First-principles data

MgGa2N2 (R-3m) by Meep, on r²SCAN with the gap of HSE06 -> wire grid's extinction ratio at 193 nm 31.3 dB, wire grid's transmittance at 193 nm 25 %